Calculated properties

CeSi5 in Immm
functional: DFT-PBEsol
electrical resistivity anisotropy ratio (max/min): 2.15
electron-phonon resistivity at 300 K along the direction of highest conductivity: 11.29 uOhm cm
resistivity of a square wire of width 8 nm at 300 K: 22.7 uOhm cm
Drude scattering time τ at 300 K: 13.4 fs
PBEsol plasma energy: 5.13 eV
electron-phonon resistivity at 77 K in the Ziman approximation: 1.46 uOhm cm

Sr2SnI6 in R-3m
functional: DFT-r2SCAN
ion-clamped dielectric constant: 4.20